Calculated properties

r2SCAN run on AlIrF6 in R-3, at a temperature of 300 K finished: κ_L = 19 W m⁻¹ K⁻¹, lattice thermal conductivity κ_l in the absence of isotopic disorder = 19 W m⁻¹ K⁻¹, lattice thermal conductivity of a polycrystal with 100 nm grains = 11 W m⁻¹ K⁻¹, phonon thermal diffusivity D_ph = 6.6 mm²/s, volumetric specific heat at constant volume = 2.83 MJ/(m³ K), heat-capacity-weighted anharmonic linewidth (% of frequency) = 1.4
r2SCAN+rVV10 and r2SCAN run on zinc blende cadmium(II) telluride in F-43m finished: C11 = 53.2 GPa, C12 = 37.3 GPa, C44 = 19.4 GPa; vs measured: C11 53.3 GPa (cubic, single crystal, 300 K, ultrasonic or resonance frequency), C12 36.8 GPa (cubic, single crystal), C44 20.4 GPa (cubic)
r2SCAN run on CaAgSb in Pnma finished: Ca-projected ⟨ω_ph⟩ = 157 1/cm, Ag-projected ⟨ω_ph⟩ = 74 1/cm, Sb-projected ⟨ω_ph⟩ = 110 1/cm
r2SCAN run on BiCrO4F in C2/m finished: specific isochoric heat capacity c_v at T = 298 K = 0.392 J/(g K)
r2SCAN + spin-orbit coupling run on Cu2GeTe3 in Imm2 (remark: The undoped crystal's own electrons and holes change the coefficient by 10 μV/K or more up to 10²¹ per cm³ at 300 K, up to 10²¹ at 600 K and up to 10²¹ at 900 K, and the second set's often at heavier doping and lower temperature too. Those values, of which some even have their sign reversed, hang on the overlap, and on giving electrons and holes the same relaxation time. r2SCAN can close a real gap) finished: ratio of c-axis electrical conductivity to relaxation time at 300 K without doping = 33 ×10¹⁸ per Ω m s, ratio of c-axis electrical conductivity to relaxation time at 600 K without doping = 34 ×10¹⁸ per Ω m s, ratio of c-axis electrical conductivity to relaxation time at 900 K without doping = 36 ×10¹⁸ per Ω m s
HSE06 run on Sr2Ni(SeO3)3 in P-1 finished: high-frequency dielectric constant ε_∞ = 3.14, optical index n = 1.77, linear birefringence = 0.034, optical reflectivity at photon energies below E_g = 0.078, electronic polarisability = 22.4 Å³ per formula unit
r2SCAN and HSE06 run on Y3AlVS7 in P63 finished: max. polar LO freq. = 501 1/cm
r2SCAN run on BaSnSi2O6 in Cmcm finished: calculated energy band gap = 4.07 eV
HSE06 + spin-orbit coupling run on Li2ZnSnS4 in Pc, conduction electrons finished: maximum power factor divided by relaxation time at 300 K with a Seebeck coefficient magnitude of at least 100 μV/K = 2.5 ×10¹⁰ W/(m K² s), maximum power factor divided by relaxation time at 600 K with a Seebeck coefficient magnitude of at least 100 μV/K = 18 ×10¹⁰ W/(m K² s)
r2SCAN run on Rb3TlIn2O6 in C2/m, at a temperature of 600 K finished: frequency at which the normalised accumulated lattice thermal conductivity for 100 nm crystallites reaches 50% = 65 1/cm, frequency at which the normalised accumulated lattice thermal conductivity for 100 nm crystallites reaches 90% = 152 1/cm
HSE06 run on double perovskite Cs2NaScF6 finished: high-frequency dielectric constant ε_∞ = 2.22, optical index n = 1.49, linear birefringence = 0.000, optical reflectivity at photon energies below E_g = 0.039, electronic polarisability = 11.9 Å³ per formula unit
r2SCAN+U run on pyrochlore Y2Mn2O7 finished: mean onsite force constant of the yttrium atoms = 231 N/m, mean onsite force constant of the manganese atoms = 409 N/m, mean onsite force constant of the oxygen atoms = 215 N/m